[HSE06] amorphous InGaZnO4 of low density (5.24 g/cm³), O vacancy (charge +1; the missing O was bonded to 1 Ga and 3 Zn; nearest metals Ga at 1.8 Å, Zn at 2.5 Å, Zn at 2.5 Å, Zn at 2.7 Å and Zn at 3.7 Å) (remark: not checked against measurements; a learned potential made the glass): relative energy referenced to the average of the two adjacent charge states (if positive, not stable at any Fermi level) = 1.32 eV